DFT results

1. CdSn3O4 (P4mm): LDA (remark: doubtful: it includes the strain energy of another functional's geometry) E_form -1.17 eV atom⁻¹